HSE06 hybrid DFT run on RbHo2Cu3S5 (Cmcm) (remark: 4f levels left out) finished: calculated band gap = 2.40 eV
HSE06 hybrid DFT run on WTeSe (No. 12) finished: calculated band gap = 0.00 eV
r2SCAN meta-GGA run on Ni6InPb (No. 123) finished: calculated band gap = 0.00 eV
HSE06 hybrid DFT run on NaGaP (No. 12) finished: calculated band gap = 1.05 eV
HSE06 hybrid DFT run on InAsSe (No. 62) finished: calculated band gap = 1.33 eV
HSE06 hybrid DFT run on BaFe2H6 (P6/mmm) finished: calculated band gap = 0.00 eV
HSE06 hybrid DFT run on Ca5MnO6 (No. 12) finished: calculated band gap = 4.43 eV
HSE06 hybrid DFT run on Ba3PbCl8 (No. 139) finished: calculated band gap = 5.49 eV
r2SCAN meta-GGA run on SrPdSb (No. 62) finished: calculated band gap = 0.00 eV
HSE06 hybrid DFT run on wolframite-type manganese molybdate (No. 13) finished: calculated band gap = 2.25 eV
r2SCAN meta-GGA run on Hf4NiGa (No. 124) finished: calculated band gap = 0.00 eV
r2SCAN meta-GGA run on HgCdSeS (No. 160) finished: calculated band gap = 0.19 eV